hexagonal Ta3V2B12(0001) surface in P6/mmm, hexagonal was studied in r²SCAN, where its γ_surf equals 1.50 J/m^2.
Within r²SCAN, tetragonal Ir5Sn7(112) surface in I4mm, tetragonal is found to have a γ_surf of 1.23 J/m^2.